crystal & symmetry & theory & remark & result \\
\hline
Ca2NF (calcium nitride fluoride) & R-3m, #166 & HSE & - & calculated min. direct gap 3.096 eV \\
LaLuO8Ta2 & C2, #5 & WC & doubtful & CBM effective mass 1.32 m_0 \\